MgCdS2 (space group Pmc21), (010) surface, 21.1 Å film
functional: r2SCAN
calculated minimum direct band gap: 2.700 eV